DFT results

We ran r²SCAN on a (010) slab of Ta3W2Mo [Cmmm, orthorhombic] (6.8 Å film) and found that its average nearest-neighbor distance ⟨dNN⟩ is 2.757 Å, its slab thickness d between the centres of the outermost atoms is 4.491 Å and its smallest interatomic separation is 2.749 Å. When a (110) slab of FeIr5In4 [P4/mmm, tetragonal] (8.5 Å film) is calculated with GGA-PBEsol, the average nearest-neighbor distance ⟨dNN⟩ is 2.666 Å, the slab thickness d between the centres of the outermost atoms is 7.002 Å and the smallest interatomic separation is 2.451 Å. We ran r²SCAN on the (110) surface of LaY5Al4 [P4/mmm] (5.0 Å film) and found that its average nearest-neighbor distance ⟨dNN⟩ is 3.075 Å, its slab thickness d between the centres of the outermost atoms is 3.380 Å and its smallest interatomic separation is 3.023 Å. When the (010) surface of MgPdGa [Pnma] (4.2 Å film) is calculated with r²SCAN, the average nearest-neighbor distance ⟨dNN⟩ is 2.575 Å, the slab thickness d between the centres of the outermost atoms is 2.280 Å and the smallest interatomic separation is 2.544 Å. We ran r²SCAN on a (100) slab of Cu8Al3 [C2/m, monoclinic] (11.9 Å film) and found that its average nearest-neighbor distance ⟨dNN⟩ is 2.514 Å, its slab thickness d between the centres of the outermost atoms is 11.23 Å and its smallest interatomic separation is 2.426 Å. We ran r²SCAN on a (100) slab of Pt3In [I4/mmm, tetragonal] (4.1 Å film) and found that its average nearest-neighbor distance ⟨dNN⟩ is 2.738 Å, its slab thickness d between the centres of the outermost atoms is 2.418 Å and its smallest interatomic separation is 2.717 Å. When a (100) film of Rh2Ge (about 11 Å thick, with Co for the outermost Rh) is calculated with GGA-PBEsol, the average nearest-neighbor distance ⟨dNN⟩ is 2.460 Å, the thickness between the outermost atoms is 9.559 Å and the nearest-neighbour distance from a substitution site to the rest of the slab is 2.415 Å. When a (110) slab of TaMoN [P4/nmm, tetragonal] (6.5 Å film) is calculated with r²SCAN, the average nearest-neighbor distance ⟨dNN⟩ is 2.149 Å, the slab thickness d between the centres of the outermost atoms is 4.503 Å and the smallest interatomic separation is 2.061 Å. We ran r²SCAN on a (110) slab of SrZrPd2 [P4/mmm, tetragonal] (4.8 Å film) and found that its average nearest-neighbor distance ⟨dNN⟩ is 2.751 Å, its slab thickness d between the centres of the outermost atoms is 3.002 Å and its smallest interatomic separation is 2.564 Å. We ran r²SCAN on a (010) slab of AgAuS2 [C2/m, monoclinic] (3.6 Å film) and found that its average nearest-neighbor distance ⟨dNN⟩ is 2.299 Å, its slab thickness d between the centres of the outermost atoms is 2.404 Å and its smallest interatomic separation is 2.249 Å. We ran r²SCAN on a (101) slab of InSb [P4_2/mnm, tetragonal] (12.0 Å film) and found that its average nearest-neighbor distance ⟨dNN⟩ is 2.811 Å, its slab thickness d between the centres of the outermost atoms is 10.32 Å and its smallest interatomic separation is 2.766 Å. When a (110) slab of B2 SmRh (7.2 Å film) is calculated with GGA-PBEsol, the average nearest-neighbor distance ⟨dNN⟩ is 2.858 Å, the slab thickness d between the centres of the outermost atoms is 5.045 Å and the smallest interatomic separation is 2.741 Å. When a (010) slab of WRu6Al5 [Cmmm, orthorhombic] (6.3 Å film) is calculated with r²SCAN, the average nearest-neighbor distance ⟨dNN⟩ is 2.562 Å, the slab thickness d between the centres of the outermost atoms is 4.263 Å and the smallest interatomic separation is 2.547 Å. When a (11-20) slab of KLi2LuSb2 [P-3m1, trigonal] (9.2 Å film) is calculated with HSE, the average nearest-neighbor distance ⟨dNN⟩ is 2.869 Å, the slab thickness d between the centres of the outermost atoms is 7.681 Å and the smallest interatomic separation is 2.672 Å. When a (110) slab of Zr2TiNbN4 [P4mm, tetragonal] (11.1 Å film) is calculated with r²SCAN, the average nearest-neighbor distance ⟨dNN⟩ is 2.147 Å, the slab thickness d between the centres of the outermost atoms is 9.207 Å and the smallest interatomic separation is 2.034 Å. We ran r²SCAN on a (010) slab of Sr2Ag2Ge [C2/c, monoclinic] (11.9 Å film) and found that its average nearest-neighbor distance ⟨dNN⟩ is 2.917 Å, its slab thickness d between the centres of the outermost atoms is 10.81 Å and its smallest interatomic separation is 2.639 Å. When a film with its surfaces parallel to the (11-20) planes of YHf2N3 (about 10 Å thick (on the ordered crystal's own axes), with Sc for the outermost Y) is calculated with GGA-PBEsol, the average nearest-neighbor distance ⟨dNN⟩ is 2.184 Å, the thickness between the outermost atoms is 7.928 Å and the nearest-neighbour distance from a substitution site to the rest of the slab is 2.213 Å. We ran r²SCAN on a (001) slab of PtAg2 [P2/m, monoclinic] (12.3 Å film) and found that its average nearest-neighbor distance ⟨dNN⟩ is 2.758 Å, its slab thickness d between the centres of the outermost atoms is 11.44 Å and its smallest interatomic separation is 2.731 Å. We ran r²SCAN on a (100) slab of Mo3IrPt2 [P2/m, monoclinic] (9.7 Å film) and found that its average nearest-neighbor distance ⟨dNN⟩ is 2.690 Å, its slab thickness d between the centres of the outermost atoms is 7.957 Å and its smallest interatomic separation is 2.648 Å. When a (10-10) slab of TaRh3 [P6_3/mmc, hexagonal] (9.5 Å film) is calculated with r²SCAN, the average nearest-neighbor distance ⟨dNN⟩ is 2.646 Å, the slab thickness d between the centres of the outermost atoms is 7.851 Å and the smallest interatomic separation is 2.590 Å. When the (110) surface of post-perovskite MgGeO3 [Cmcm] (5.4 Å film) is calculated with HSE, the average nearest-neighbor distance ⟨dNN⟩ is 1.831 Å, the slab thickness d between the centres of the outermost atoms is 4.535 Å and the smallest interatomic separation is 1.747 Å. When the (001) surface of BaMg2Au [Cmcm] (12.6 Å film) is calculated with r²SCAN, the average nearest-neighbor distance ⟨dNN⟩ is 2.925 Å, the slab thickness d between the centres of the outermost atoms is 11.26 Å and the smallest interatomic separation is 2.759 Å. When the (11-20) surface of Mg2CdZn2Se5 [R3m] (8.2 Å film) is calculated with HSE, the average nearest-neighbor distance ⟨dNN⟩ is 2.477 Å, the slab thickness d between the centres of the outermost atoms is 6.952 Å and the smallest interatomic separation is 2.393 Å. When a (110) slab of Cs2LuAgF6 [Fm-3m, cubic] (12.9 Å film) is calculated with r²SCAN, the average nearest-neighbor distance ⟨dNN⟩ is 2.342 Å, the slab thickness d between the centres of the outermost atoms is 12.28 Å and the smallest interatomic separation is 2.072 Å.